Calculated properties

At the r²SCAN, of the electrons alone, at long wavelengths level, Sr2AsI [R-3m, no. 166] shows a linear birefringence of 0.098 and a refractive index n of 2.313.
According to DFT-PBEsol, CsB3O5 [P2_12_12_1, no. 19] (temperature: 300) has a lattice thermal conductivity along the most conductive direction at 300 K from the Boltzmann transport equation with PBEsol of 1.50 W/(m K), an average lattice thermal conductivity of the isotopically pure crystal at 300 K (BTE, PBEsol) of 1.18 W/(m K), a relative contribution of four-phonon processes to the scattering of heat-carrying modes at 300 K, from the Boltzmann transport equation with the PBEsol functional of 17 % and a thermal-conductivity-weighted median phonon mean free path Λ_50 at 300 K (Boltzmann transport, PBEsol) of 2.2 nm.
At the PBEsol, at 300 K with vibrations level, Al9Si [P4/m, no. 83] shows an atomic volume at 300 K with phonon contributions (PBEsol) of 16.28 Å^3/atom.
At the DFT-r2SCAN level, Li2AlB4 [R-3m, no. 166] shows a total magnetic moment per atom of 0.00 μ_B/atom.
According to r²SCAN+rVV10, ZrSnSe4 [P2/m] has a ρ of 5.57 g/cm³, a ΔE vs. competing phases of 62 meV atom⁻¹, an atomisation energy per atom of 4.32 eV atom⁻¹ and a density of states at the Fermi level of 0.13 per eV per atom.
At the DFT-r2SCAN level, BeSnN2 [Pna2_1, no. 33] shows a ρ of 5.91 g/cm³, a ΔE vs. competing phases of 57 meV atom⁻¹ and an atomisation energy per atom of 4.62 eV atom⁻¹.
According to DFT-r2SCAN, stannite-type Cu2ZnSiTe4 has a ρ of 5.71 g/cm³, a ΔE vs. competing phases of 8 meV atom⁻¹ and an atomisation energy per atom of 3.11 eV atom⁻¹. Experiment gives it a density of 5.77 g/cm³ (stannite, 300 K, X-ray).
According to DFT-r2SCAN, SrCaZnBiAs [Cmc2_1, no. 36] has an E_f of -0.99 eV atom⁻¹.
At the DFT-r2SCAN level, Ruddlesden-Popper Ba2ZrO4 [I4/mmm] shows a high-frequency relative permittivity of 4.15, a minimum optical vibrational frequency of 82 cm⁻¹, a highest zone-centre vibrational frequency including the LO shift of 643 cm⁻¹, a maximum refractive index n over all polarization directions of 2.06 and a largest principal Born effective charge of Zr of 5.83 e.
According to r²SCAN+rVV10, an upper bound, Sb2As2Se5I2 [C2, no. 5] has an energy gain from the polar distortion of 36.4 meV atom⁻¹ and a polarisation reversal barrier of 36.4 meV atom⁻¹.
At the r²SCAN, averaged at 300 K level, TeSe2 [C2, no. 5] shows an average hole effective mass of 0.39 m_0.
According to r²SCAN+rVV10, LiPa3S8 [Amm2] has an E_f of -1.65 eV atom⁻¹.